{"compound": "intermetallic Hf5In", "space_group": "P-62m, no. 189", "system": "(10-10) facet, 4.7 Å film", "method": "HSE06 hybrid DFT", "remark": "doubtful: it includes the strain energy of another functional's geometry", "surface energy σ [J m⁻²]": 2.20}
{"compound": "silver copper titanium sulfide (AgCu2TiS4)", "space_group": "I-42m, no. 121", "system": "S-site Sb (Sb_S), 1 in 16", "method": "r2SCAN meta-GGA", "cell parameter a [angstrom]": 5.459, "unit-cell parameter c [angstrom]": 10.68, "⟨d⟩ from the doped site to its 4 NNs [angstrom]": 2.685, "relative change in volume per atom [%]": 0.901}
{"compound": "intermetallic Hf3PdNi2Al3", "space_group": "P-62m, no. 189", "method": "MS-PBEl", "electronic DOS in a window of about ±0.4 eV centered on the Fermi energy [states/eV per atom]": 0.456}
{"compound": "Ti3TaRu2", "space_group": "P4/mmm", "system": "neutral Ti vacancy (8-fold site), 24-atom cell", "method": "PBEsol+DMFT", "largest screened d-shell local moment in the paramagnetic phase [Bohr magnetons]": 0.103, "largest instantaneous d-shell magnetic moment [Bohr magnetons]": 1.587}
{"compound": "Cd2GeAs4", "space_group": "Pnma, no. 62", "system": "Cd-site Pb (Pb_Cd), 1 in 8", "method": "HSE06 hybrid DFT", "calculated max. energy gap near EF [eV]": 0.383, "calculated occupied-unoccupied gap [eV]": 0.383}
{"compound": "rock-salt SnAs", "space_group": "Fm-3m, no. 225", "system": "(110) facet, 16.2 Å film", "method": "DFT-LDA", "calculated band-gap energy [eV]": 0.00}
{"compound": "Sc6As2PSb3", "space_group": "C2/m", "method": "MACE-MPA-0 (machine-learned potential)", "enthalpy of formation [eV/atom]": -1.16}
{"compound": "lithium barium ruthenium oxide (LiBa3Ru2O9)", "space_group": "P-3m1, no. 164", "system": "neutral O vacancy (V_O) (next to 1 Ru), 30-atom cell", "method": "r2SCAN meta-GGA", "electronic DOS in a window of about ±0.4 eV centered on the Fermi energy [states/eV per atom]": 0.639}
{"compound": "tungsten aluminum oxide (WAlO4)", "space_group": "P21/c, no. 14", "system": "(010) facet, 6.8 Å film", "method": "HISS", "calculated band-gap energy [eV]": 0.00}
{"compound": "GaAl3PSb3", "space_group": "R3m, no. 160", "system": "(11-20) facet, 4.2 Å film", "method": "PET-OMat-S (machine-learned potential)", "surface energy σ [J m⁻²]": 0.41}
{"compound": "intermetallic Fe2Ir3Zn", "space_group": "P4/mmm, no. 123", "system": "(110) facet, 5.7 Å film", "method": "DFT-LDA", "work function Φ [eV]": 4.86}
{"compound": "SnSSe", "space_group": "C2/c, no. 15", "system": "freestanding sheet, 1 layer", "method": "HSE06+D3", "energy of cleavage [J m⁻²]": 0.21}